First-principles data

BaPd2P2 (P4/mmm, No. 123) by r2SCAN → cell volume per atom 20.9 Å³/atom